Within hybrid DFT (HSE06), InAl2P3 [Pmn21] is found to have a theoretical direct band gap of 1.920 eV.